According to optB86b-vdW, Mn1 Nb1 P2 (P-3m1) (remark: doubtful: it includes the strain energy of another functional's geometry) has a formation energy of -0.74 eV per atom.
At the DFT (PBEsol) level, ordered CuI0.25Br0.75 (P-43m) shows a formation energy of -0.31 eV per atom.
According to PET-OMAD-S (machine-learned potential), Pb3 S1 Se1 Te1 (P3m1) has a formation energy of -0.47 eV per atom.
At the DFT (PBEsol) level, ordered Ba0.25Sr0.25Ca0.5F2 (P2/m) shows a formation energy of -3.91 eV per atom.
According to DFT (PBEsol), Al1 Ge1 Sr1 (P-6m2) has a formation energy of -0.50 eV per atom.
According to DFT-LDA, Ba8Bi2AsP (Amm2) (remark: doubtful: it includes the strain energy of another functional's geometry) has a formation energy of -0.79 eV per atom.
According to DFT (PBE), an isolated sheet of S3 Sb2 (remark: doubtful: it includes the strain energy of another functional's geometry) has a formation energy of -0.21 eV per atom.
At the DFT (PBEsol) level, Nb1 O4 Ti1 (P-421m) shows a formation energy of -2.91 eV per atom.